Simulation summary

According to HSE06 hybrid DFT, TlAlO2 [R32] has a magnetic moment of 0.00 μB/atom. According to DFT (PBEsol), Re2RuOs2 [#40] has a magnetic moment of 0.00 μB/atom. At the r²SCAN+rVV10 level, Ta2Se [#129] shows a magnetic moment of 0.00 μB/atom. According to r²SCAN+rVV10, Nb [Im-3m] has a magnetic moment of 0.00 μB/atom. According to r²SCAN+rVV10, CaI2 [#164] has a magnetic moment of 0.00 μB/atom. According to r2SCAN meta-GGA, Ru2Os2Ir3 [#164] has a magnetic moment of 0.00 μB/atom. At the r2SCAN meta-GGA level, Pr4Y5Pt6 [#146] (remark: 4f moments left out) shows a magnetic moment of 0.00 μB/atom. According to r²SCAN+rVV10, CsRb2BN2 [#136] has a magnetic moment of 0.00 μB/atom. At the r2SCAN meta-GGA level, Li2CuP [P63/mmc] shows a magnetic moment of 0.00 μB/atom. At the DFT (PBE) level, ScPd [#221] shows a magnetic moment of 0.00 μB/atom. According to r2SCAN meta-GGA, ZrIr3B2 [#191] has a magnetic moment of 0.00 μB/atom. According to r2SCAN meta-GGA, Pd2Pt2Se [#63] has a magnetic moment of 0.00 μB/atom. According to r2SCAN meta-GGA, Be2SiO4 [#14] has a magnetic moment of 0.00 μB/atom. According to r2SCAN meta-GGA, MgWO3 [P-1] has a magnetic moment of 0.00 μB/atom. At the r2SCAN meta-GGA level, RbScO2 [#166] shows a magnetic moment of 0.00 μB/atom. According to r2SCAN meta-GGA, Ni3Cu2Sb6 [#164] has a magnetic moment of 0.00 μB/atom. At the r2SCAN meta-GGA level, Ba3AuH5 [#63] shows a magnetic moment of 0.00 μB/atom. According to r²SCAN+rVV10, BaAuH [#194] has a magnetic moment of 0.00 μB/atom. At the DFT (PBEsol) level, ZrTcSi [#189] shows a magnetic moment of 0.00 μB/atom. According to r2SCAN meta-GGA, K2LiYF6 [#225] has a magnetic moment of 0.00 μB/atom. According to optB86b-vdW, LiSbTeO6 [#149] has a magnetic moment of 0.00 μB/atom. At the DFT (PBE) level, CsSc5AlTe2 [#123] shows a magnetic moment of 0.24 μB/atom. According to r²SCAN+rVV10, Lu2Te3 [#148] has a magnetic moment of 0.00 μB/atom. At the r2SCAN meta-GGA level, PdBi2 [#164] shows a magnetic moment of 0.00 μB/atom.